DFT results

An Al atom occupying a Si lattice site in C3Si2Ti [Imm2, no. 44] (substituted fraction x = 1/10) was studied in DFT (r2SCAN), where its substitutional energy equals 1.5 eV.